Computed values

Ru (P63/mmc), atomic O adsorbate on the (0001)-oriented surface, unreconstructed, with the B step (close-packed, with a triangular microfacet), on the vicinal (01-19) surface with terraces 10.5 Å wide on average, between A and B steps in turn, one O per 8.1 Å of step, with O in the terrace's middle, in an hcp hollow, bonded to 3 Ru of the terrace
functional: PBEsol
remark: converged only to about 0.04 eV
change in the work function from the clean surface's: 0.03 eV

Cu (Fm-3m), adsorbed atomic H on the (111) surface, unreconstructed, with the B step (close-packed, with a triangular microfacet), on the vicinal (332) surface with terraces 11.7 Å wide, one H per 7.6 Å of step, with H at the step, in an hcp hollow, bonded to 1 Cu of the step's edge and 2 Cu of the terrace
functional: PBEsol
remark: converged only to about 0.04 eV
change in the work function from the clean surface's: 0.05 eV

Ag (Fm-3m), atomic S adsorbate on the (111)-oriented surface, unreconstructed, with the A step (close-packed, with a square microfacet), on the vicinal (557) surface with terraces 14.1 Å wide, one S per 8.6 Å of step, with S at the step, bonded to 2 Ag of the step's edge and 2 Ag of the step's foot
functional: PBEsol
remark: converged only to about 0.04 eV
change in the work function from the clean surface's: 0.13 eV

Ni (Fm-3m), atomic S adsorbate on the (111)-oriented surface, unreconstructed, with the A step (close-packed, with a square microfacet), on the vicinal (557) surface with terraces 12.0 Å wide, one S per 7.3 Å of step, with S in the terrace's middle, in an hcp hollow, bonded to 3 Ni of the terrace
functional: PBEsol
remark: converged only to about 0.04 eV
change in the work function from the clean surface's: 0.03 eV

Mo (Im-3m), solute element Sn at the (110)-oriented free surface, unreconstructed, with the step along [1-11], on the vicinal (5 4 -1) surface with terraces 11.5 Å wide, one Sn per 8.1 Å of step, with Sn in place of a top-layer Mo atom at the step's foot
functional: PBEsol
remark: converged only to about 0.04 eV
change in the work function from the clean surface's: 0.01 eV

Pt (Fm-3m), atomic S adsorbate on the (111)-oriented surface, unreconstructed, with the A step (close-packed, with a square microfacet), on the vicinal (557) surface with terraces 13.6 Å wide, one S per 8.3 Å of step, with S in the terrace's middle, in an fcc hollow, bonded to 3 Pt of the terrace
functional: PBEsol
remark: converged only to about 0.04 eV
change in the work function from the clean surface's: -0.16 eV